| crystal | symmetry | system | functional | result |
|---|---|---|---|---|
| Hf<sub>3</sub>SnO<sub>8</sub> | Pmm2, #25 | uniaxial [100] strain of +2%, laterally clamped | PBE | mean nearest-neighbour distance 2.057 Å; shortest Hf nearest-neighbour distance 2.052 Å; longest Hf–neighbour distance in the first coordination sphere 2.090 Å |
| SrVSb2 | I4/mmm | +1% biaxial strain in the (110) plane, other dimensions held | PBEsol | mean nearest-neighbour distance 2.932 Å; shortest Sb nearest-neighbour distance 2.723 Å; longest Sb–neighbour distance in the first coordination sphere 2.991 Å |
| MoTe<sub>2</sub> | - | freestanding sheet | LDA | mean nearest-neighbour distance 2.694 Å; thickness d from the bottommost to the topmost atom 3.600 Å; lattice constant a 3.471 Å; mean distance d<sub>avg</sub> of the 3 nearest atoms from the Te site 2.694 Å |
| Pb<sub>2</sub>ZrHfO<sub>6</sub> | P4mm, #99 | lattice parameters set to Pb<sub>2</sub>ZrTiO<sub>6</sub> values | PBEsol | mean nearest-neighbour distance 2.097 Å; mean distance d<sub>avg</sub> of the 5 nearest atoms from the Hf site 2.009 Å |
| LaMnRuSi<sub>2</sub> | I-4m2, #119 | uniaxial [100] strain of +3%, laterally clamped | PBEsol | mean nearest-neighbour distance 2.560 Å; shortest Si nearest-neighbour distance 2.397 Å; longest Si–neighbour distance in the first coordination sphere 2.672 Å |
| Pb4Sb2O | I4/mmm | on the lattice of Ca4Sb2O | PBEsol | mean nearest-neighbour distance 2.651 Å; average distance from the Pb site to its first coordination shell 2.467 Å |
| GeSc<sub>2</sub>SeTe<sub>3</sub> | - | freestanding sheet | PBE | mean nearest-neighbour distance 2.817 Å; thickness d from the bottommost to the topmost atom 10.65 Å; lattice constant a 4.011 Å; mean distance d<sub>avg</sub> of the 6 nearest atoms from the Sc site 2.853 Å |
| Nb2O5 | Pmm2 | +1% biaxial strain in the (010) plane, other dimensions held | PBEsol | mean nearest-neighbour distance 1.924 Å; shortest Nb nearest-neighbour distance 1.884 Å; longest Nb–neighbour distance in the first coordination sphere 2.296 Å |
| HfZrSe<sub>4</sub> | P2<sub>1</sub>/m, #11 | uniaxial [100] strain of -3%, laterally clamped | r2SCAN | mean nearest-neighbour distance 2.663 Å; shortest Se nearest-neighbour distance 2.622 Å; longest Se–neighbour distance in the first coordination sphere 2.984 Å |
| LaNdH6 | R-3m | -3% uniaxial strain along [11-20], other dimensions held | PBE | mean nearest-neighbour distance 2.309 Å; shortest H nearest-neighbour distance 2.294 Å; longest H–neighbour distance in the first coordination sphere 2.726 Å |
| HgCd<sub>2</sub>Zn<sub>2</sub>S<sub>5</sub> | R3m, #160 | +3% equibiaxial strain in (0001), other strain components zero | PBE | mean nearest-neighbour distance 2.485 Å; shortest Cd nearest-neighbour distance 2.579 Å; longest Cd–neighbour distance in the first coordination sphere 2.593 Å |
| LaNi3Pb2 | P6/mmm | on the lattice of LaRu3Pb2 | PBE | mean nearest-neighbour distance 2.849 Å; mean distance d<sub>avg</sub> of the 8 nearest atoms from the Ni site 2.841 Å |
| NiBr3 | R-3 | on the lattice of CrBr3 | rev-vdW-DF2 | mean nearest-neighbour distance 2.454 Å; mean distance d<sub>avg</sub> of the 6 nearest atoms from the Ni site 2.456 Å |
| TiWN<sub>2</sub> | P-6m2, #187 | +2% equibiaxial strain in (0001), other strain components zero | PBEsol | mean nearest-neighbour distance 2.153 Å; shortest N nearest-neighbour distance 2.141 Å; longest N–neighbour distance in the first coordination sphere 2.190 Å |
| Fe<sub>2</sub>CoPtNi<sub>4</sub> | Pmm2, #25 | uniaxial [010] strain of +4.5%, laterally clamped | PBEsol | mean nearest-neighbour distance 2.471 Å; shortest Pt nearest-neighbour distance 2.557 Å; longest Pt–neighbour distance in the first coordination sphere 2.620 Å |
| GaAlP<sub>2</sub> | P-4m2, #115 | lattice parameters set to GaAlAs<sub>2</sub> values | PBEsol | mean nearest-neighbour distance 2.456 Å; mean distance d<sub>avg</sub> of the 4 nearest atoms from the P site 2.456 Å |
| beta-Ag2Te | P21/c | +4.5% shear strain between [010] and [100] | r2SCAN | mean nearest-neighbour distance 2.861 Å; shortest Te nearest-neighbour distance 2.852 Å; longest Te–neighbour distance in the first coordination sphere 3.265 Å |
| FeB-type TiSi | Pnma, #62 | shear strain of +1.2% between the [100] and [010] directions | PBE | mean nearest-neighbour distance 2.485 Å; shortest Si nearest-neighbour distance 2.402 Å; longest Si–neighbour distance in the first coordination sphere 2.768 Å |
| SiBC | P-6m2, #187 | lattice parameters set to GaBC values | PBE | mean nearest-neighbour distance 1.975 Å; mean distance d<sub>avg</sub> of the 18 nearest atoms from the Si site 2.889 Å |
| ZrSnS2Se2 | - | sheet, -1.5% biaxial strain in its plane | PBE | mean nearest-neighbour distance 2.594 Å; thickness d from the bottommost to the topmost atom 3.256 Å; shortest S nearest-neighbour distance 2.507 Å; longest S–neighbour distance in the first coordination sphere 2.783 Å |
| CoNiF<sub>4</sub> | Cmmm, #65 | shear strain of +3.6% between the [001] and [010] directions | PBE | mean nearest-neighbour distance 2.022 Å; shortest Co nearest-neighbour distance 2.026 Å; longest Co–neighbour distance in the first coordination sphere 2.074 Å |
| Nb<sub>3</sub>VSe<sub>6</sub> | P6<sub>3</sub>22, #182 | uniaxial [1-100] strain of +2.25%, laterally clamped | PBEsol | mean nearest-neighbour distance 2.538 Å; shortest Se nearest-neighbour distance 2.511 Å; longest Se–neighbour distance in the first coordination sphere 2.618 Å |
| WV<sub>2</sub> | Fd-3m, #227 | lattice parameters set to TaV<sub>2</sub> values | PBE | mean nearest-neighbour distance 2.667 Å; mean distance d<sub>avg</sub> of the 16 nearest atoms from the W site 2.990 Å |
| AlGa<sub>3</sub>O<sub>6</sub> | Cm, #8 | +2% equibiaxial strain in (010), other strain components zero | PBEsol | mean nearest-neighbour distance 1.880 Å; shortest O nearest-neighbour distance 1.850 Å; longest O–neighbour distance in the first coordination sphere 2.090 Å |